Simulation summary

| Formula | Case | Functional | Remark | Result |
|---|---|---|---|---|
| α-cristobalite SiO2(101) surface with 4.9 single silanol groups/nm² | reaction O-Zr(C5H5)(OH)2* + H2O → O-Zr(OH)3* + CpH (co-reactant's ligand exchange; following O-H* + ZrCp(NMe2)3 → O-Zr(C5H5)(NMe2)2* + HNMe2 and then O-Zr(C5H5)(NMe2)2* + H2O → O-Zr(C5H5)(NMe2)(OH)* + HNMe2 and then O-Zr(C5H5)(NMe2)(OH)* + H2O → O-Zr(C5H5)(OH)2* + HNMe2; the grafted Zr is bonded to one O of the surface), simulation cell of area 1.63 nm² | r²SCAN+rVV10 | - | d_Zr–O (newly formed bond, final state) 1.96 Å |
| m-hafnia | F-La pair (F_O–La_Hf), charge -1, spin 1/2, on the O site with 3 Hf at a mean 2.08 Å, about C1 symmetry, nucleus: Hf with 7 O at 2.05 to 2.23 Å, 3.36 Å from the atom with the most spin | r²SCAN on HSE06 geometries | this charge is never the stable one | N↑ − N↓ in the atom's Voronoi cell 0.033 electrons |